We ran r2SCAN meta-GGA on an O atom (neighbours Ga at 1.84 Å (which has 4 O), Ga at 1.84 Å (4 O), Zn at 2.06 Å (4 O); 2.35 Å from the defect) at an O vacancy (charge +2; the missing O was bonded to 3 Ga and 1 Zn; nearest metals Zn at 2.3 Å, Ga at 2.4 Å, Ga at 2.5 Å, Ga at 2.6 Å and Ga at 3.2 Å) in amorphous Ga-Zn-O with Ga:Zn = 5:1 (remark: such values missed their lab check; a learned potential made the glass; includes a lasting rearrangement of the glass) and found that its ¹⁷O quadrupole coupling constant (C_Q) is 5.32 MHz and its electric field gradient asymmetry parameter is 0.21.

We ran HSE06 on r2SCAN geometries on an O atom (neighbours Ga at 1.97 Å (which has 4 O), Zn at 1.97 Å (4 O), Zn at 2.10 Å (4 O), Zn at 2.11 Å (4 O); 3.89 Å from the defect) at an O vacancy (charge 0; the missing O was bonded to 3 Ga; nearest metals Ga at 1.6 Å, Ga at 1.7 Å, Zn at 3.4 Å, Zn at 3.4 Å and Ga at 3.5 Å) in amorphous Ga-Zn-O with Ga:Zn = 2:1 (remark: such values missed their lab check; a learned potential made the glass; includes a lasting rearrangement of the glass; the sign means little, as η is near 1) and found that its ¹⁷O quadrupole coupling constant (C_Q) is 3.62 MHz and its electric field gradient asymmetry parameter is 0.97.

We ran r2SCAN meta-GGA on an O atom (neighbours Zn at 1.85 Å (which has 3 O), Zn at 1.93 Å (4 O), In at 2.07 Å (5 O); 3.37 Å from the defect) at an O vacancy (charge +2; the missing O was bonded to 1 Ga and 3 Zn; nearest metals Zn at 2.3 Å, Zn at 2.4 Å, Zn at 2.6 Å, Ga at 3.0 Å and Zn at 3.4 Å) in amorphous In-Ga-Zn-O (In:Ga:Zn = 2:1:3) (remark: such values missed their lab check; a learned potential made the glass) and found that its ¹⁷O quadrupole coupling constant (C_Q) is 4.58 MHz and its electric field gradient asymmetry parameter is 0.33.

We ran HSE06 on r2SCAN geometries on an O atom (bonded to 3 In; 3.34 Å from the defect) at an O vacancy (charge 0; the missing O was bonded to 4 In; nearest metals In at 2.0 Å, In at 2.2 Å, In at 2.5 Å, In at 2.5 Å and In at 3.4 Å) in amorphous In2O3 (remark: such values missed their lab check; a learned potential made the glass; it may ionize in a larger cell) and found that its ¹⁷O quadrupole coupling constant (C_Q) is 5.77 MHz.